DFT results

α-quartz SiO2 [P3221], P on Si's site next to a vacancy of Si, net spin 0 μB at charge -1 and 1 μB at charge -2 | DFT-r2SCAN (remark: a lower electronic state was found; one charge is never the lowest (negative U); such values missed their lab check) | Franck–Condon relaxation energy in charge state -1 after a vertical transition from charge state -2: 2.71 eV
monoclinic Al3YN4 [No. 8], yttrium-site cerium, alloy with ordered site occupancies | DD-RSH-CAM (remark: not checked against measurements) | most positive thermodynamically stable charge state: 1 e | lowest stable charge state q: 0.00 e